Calculations on CsH2N in Cm (+2% (100) biaxial strain, out-of-plane dimension fixed) with DD-PBE0 yield a calculated band gap of 4.89 eV. Calculations on BeMgSe2 in I-42d with LDA yield a cell volume per atom of 20.4 Å3/atom. Calculations on ZrNi3Si2 in P6/mmm with PBEsol yield an incompressibility of 196 GPa. Calculations on ordered In0.8Al0.2N in I-4m2 with MACE-MPA-0+D3(BJ) (machine-learned potential) yield a VRH shear modulus G of 52.94 GPa, a Young's modulus (Voigt–Reuss–Hill average) of 140.4 GPa, an elastic constant C11 of 222.5 GPa, an elastic constant C12 of 61.79 GPa, an elastic constant C13 of 116.8 GPa and an elastic constant C33 of 175.3 GPa. Calculations on CuAuSn in I4/mmm with r2SCAN yield a density of electronic states g(E) within roughly 0.2 eV on either side of the Fermi level of 0.283 states/eV per atom. With LDA, we obtain for BaPtF6 (barium hexafluoroplatinate(IV)) in R-3m (remark: doubtful) a harmonic mean of the directional hole effective masses of 6.589 mₑ. With MS1, we obtain for SrPd2SiSb in I4mm a density of electronic states g(E) within roughly 0.2 eV on either side of the Fermi level of 0.476 states/eV per atom. Calculations on CaClI in C2/m with HISS yield a calculated band gap of 5.82 eV.